Calculated properties

InGaAsSb (P3m1), Sn substituting for Sb, under +0.5% of biaxial strain in the (0001) plane (on the ordered crystal's own axes), 11.1% Sn by DFT-PBE → density of states within about 0.4 eV of the Fermi level 0.163 states/eV per atom
Hf4CN2 (Cmme) by DFT-r2SCAN → density of states within about 0.4 eV of the Fermi level 0.448 states/eV per atom
cobalt nickel silicide CoNi3Si8 (Pmmm) by DFT-PBE → density of states within about 0.4 eV of the Fermi level 0.185 states/eV per atom
TaNb3N4 (Fmm2), B substituting for N (next to 4 Nb and 2 Ta), 25% B by DFT-PBE → density of states within about 0.4 eV of the Fermi level 0.508 states/eV per atom
TiMoS2Te2 (P3m1), Sb incorporated on the S sublattice (Sb_S) (next to 3 Mo), 1 in every 8 substituted by DFT (LDA) → density of states within about 0.4 eV of the Fermi level 0.545 states/eV per atom
Au3Cu (Cmmm), Pt substituting for Cu, 12.5% Pt by DFT-PBEsol → density of states within about 0.4 eV of the Fermi level 0.291 states/eV per atom
strontium aluminum silicide SrAl2Si2 (P-3m1), Pb incorporated on the Al sublattice (Pb_Al), 1 in every 12 substituted by DFT-PBEsol → density of states within about 0.4 eV of the Fermi level 0.172 states/eV per atom
MgSnN2 (P-6m2), C substituting for N (next to 3 Mg and 2 Sn), 1 in 16 by DFT-PBE (remark: doubtful) → density of states within about 0.4 eV of the Fermi level 0.190 states/eV per atom
TaW3S6Te2 (P3m1), Sb substituting for Te (next to 3 Ta), 1 in 6 by PBE+D3(BJ) → density of states within about 0.4 eV of the Fermi level 0.176 states/eV per atom
NbMoSe2S2 (P3m1) by GFN1-xTB (tight binding) → density of states within about 0.4 eV of the Fermi level 0.505 states/eV per atom
TiTaO4 (Cmmm) by DFT-PBE (remark: doubtful) → density of states within about 0.4 eV of the Fermi level 0.469 states/eV per atom, spin polarisation near the Fermi level 40.14 %
VTiMo2N4 (P-3m1), O substituting for N (next to 3 Mo and 3 V), 25% O by DFT-PBE → density of states within about 0.4 eV of the Fermi level 0.549 states/eV per atom
niobium sulfide NbS (P-6m2), Ta incorporated on the Nb sublattice (Ta_Nb), Ta doping level: 25% by GFN1-xTB (tight binding) (remark: doubtful: it relaxed to a cell whose proportions differ from the given one's by over 8%) → density of states within about 0.4 eV of the Fermi level 1.310 states/eV per atom
α-Pt2Si by DFT-PBEsol → density of states within about 0.4 eV of the Fermi level 0.276 states/eV per atom
tantalum aluminum carbide Ta3Al3C5 (Cm) by DFT-PBE → density of states within about 0.4 eV of the Fermi level 0.281 states/eV per atom
Ca2Pd3Ge (R-3m), neutral Ca-on-Ge antisite, 24-atom cell by optB86b-vdW → density of states within about 0.4 eV of the Fermi level 0.451 states/eV per atom
HfZr2Ti2N5 (Cm) by DFT-PBEsol → density of states within about 0.4 eV of the Fermi level 0.373 states/eV per atom
ZrTi3Si8 (Amm2), Ge substituting for Si (next to 2 Si and 4 Ti), 6.25% Ge by DFT-PBEsol → density of states within about 0.4 eV of the Fermi level 0.290 states/eV per atom
Sr-Ag-Sn compound SrAg2Sn2 (I4/mmm), neutral Sn vacancy (V_Sn), simulation box of 25 atoms by DFT (LDA) → density of states within about 0.4 eV of the Fermi level 0.434 states/eV per atom
RuIr (R-3m), neutral Ir vacancy, 32-atom cell by DFT-PBE → density of states within about 0.4 eV of the Fermi level 1.039 states/eV per atom
TiGeSi (C2/c) by DFT-r2SCAN → density of states within about 0.4 eV of the Fermi level 0.338 states/eV per atom
SnSi2Ge3 (P3m1), neutral Ge-on-Sn antisite (Ge_Sn), simulation box of 24 atoms by DFT-PBEsol (remark: doubtful) → density of states within about 0.4 eV of the Fermi level 0.058 states/eV per atom
Cu3Al (P21/m) by PBEsol+D3(BJ) → density of states within about 0.4 eV of the Fermi level 0.275 states/eV per atom
Si4Ge3C (P-43m) by optB88-vdW → density of states within about 0.4 eV of the Fermi level 0.069 states/eV per atom, energy of mixing from SiGe and SiC in the F-43m structure 278.0 meV/atom